## monoclinic Cu₂CoSiO₅ (C2/m)
r²SCAN+U with the gap of HSE06, with independent particles results
film's extinction coefficient k at 248 nm: 0.36
film's refractive index n at 248 nm: 1.99

## orthorhombic lanthanum rhodium germanide La₃Rh₂Ge₃ (Cmcm)
r2SCAN results
calculated band gap: 0.00 eV

## ThRe2Si2 (Imma)
r2SCAN results
phonon-limited resistivity at 300 K along the best direction in r2SCAN: 32.17 μΩ cm

## In3AlBi4 (P-43m)
r2SCAN results
remark: without scattering by electrons; metallic, and in good metals electrons carry most of the heat; the lattice part leaves out scattering by electrons, so may be too high
lattice thermal conductivity along a at 300 K by the Boltzmann equation in r2SCAN: 5.81 W/(m K)
lattice thermal conductivity along b at 300 K by the Boltzmann equation in r2SCAN: 5.81 W/(m K)
lattice thermal conductivity along c at 300 K by the Boltzmann equation in r2SCAN: 5.81 W/(m K)
mean lattice thermal conductivity with one isotope of each element at 300 K by the Boltzmann equation in r2SCAN: 5.81 W/(m K)
lattice thermal conductivity in its best direction at 300 K by the Boltzmann equation in r2SCAN: 5.81 W/(m K)

## orthorhombic intermetallic CaCuAl₄ (Cmcm), (150) facet
r²SCAN+rVV10 results
surface energy: 1.25 J/m2

## monoclinic Rb₃BS₃ (P2₁/c)
r2SCAN results
shear modulus: 8 GPa
Young's modulus: 21 GPa

## tetragonal dysprosium platinum silicide DyPt₂Si₂ (P4/nmm), (101) facet
r2SCAN results
surface energy: 1.49 J/m2

## orthorhombic Tl₂GeO₃ (Cmc2₁)
HSE06 results
calculated band gap: 3.33 eV

## tetragonal LaTeCl (P4/nmm)
HSE06+D3 results
net magnetic moment: 0.00 μB/atom

## Mg2Co5B4 (Fmmm)
PBEsol, at 300 K with vibrations results
volume at 300 K with vibrations by PBEsol: 10.21 Å³ per atom

## CuPt-type In₀.₅Ga₀.₅P, gap: HSE06, wavelength: 589, thickness: 500
r2SCAN results
calculated Kane energy of the transition across the least direct gap: 3.40 eV

## cubic zirconium cobalt germanide Zr₄Co₇Ge₆ (Im-3m)
r2SCAN results
volume: 14.2 Å³/atom

## monoclinic Hg₂Cd₂TeSe₃ (C2)
r²SCAN+rVV10 results
formation energy: -0.43 eV/atom

## tetragonal NaBaTeF (P4/nmm)
r²SCAN+rVV10 results
formation energy: -2.53 eV/atom

## Sr3Pd4As4 (Immm)
r2SCAN results
density: 6.86 g/cm³
energy above competing phases: 19 meV/atom
cohesive energy: 3.99 eV/atom
states at Fermi level: 0.49 per eV per atom

## monoclinic magnesium manganese titanium oxide Mg₄MnTiO₈ (P2/m)
r²SCAN+U results
net magnetic moment: 0.00 μB/atom

## δ-Gd₂Si₂O₇ (Pnma)
r2SCAN results
remark: the magnetic order is undecided
net magnetic moment: 0.00 μB/atom

## Ba4Nb2O9 (P321)
r²SCAN with the gap of HSE06, with independent particles results
highest principal long-wave refractive index: 1.98
energy of the single oscillator that stands for its dispersion: 9.3 eV

## Hg2Ge2AsP3 (C2)
HSE06+D3 results
volume: 22.1 Å³/atom

## Cs2HgTe2 (I4/mmm)
r²SCAN+rVV10 results
formation energy: -0.88 eV/atom

## monoclinic AsTeS₃ (P2₁/m)
r²SCAN+rVV10 results
density: 4.11 g/cm³
cohesive energy: 2.91 eV/atom
states at Fermi level: 0.311 per eV per atom

## triclinic sodium nickel oxide Na₃NiO₃ (P-1)
r2SCAN results
volume: 13.4 Å³/atom

## orthorhombic titanium vanadium molybdenum boride TiV₂Mo₃B₄ (Amm2)
isotropic Eliashberg theory in r²SCAN results
superconducting temperature by isotropic Eliashberg theory in r2SCAN, with any correction for spin-orbit coupling: 0.0 K

## cubic yttrium zirconium nitride YZr₃N₄ (Pm-3m)
PBEsol results
phonon-limited resistivity at 300 K: 13.3 μΩ cm